compound & system & method & remark & Al 2p3/2 chemical shift referenced to the substrate's own Al 2p3/2 line [eV] \\
\hline
bare α-Al2O3(0001) & surface Al atom (bonded to 3 O, and to N of the adsorbate; 0.4 Å above the adsorbate-free surface's top heavy atom) beside reacted SiH3(NiPr2) (split into C6H16NSi (on Al and O) and H (on Al)), coverage 0.73 per nm² & PBEsol ΔSCF on r2SCAN+rVV10 geometries & its lab check passed, but had no case like this; other products may be lower & 0.34 \\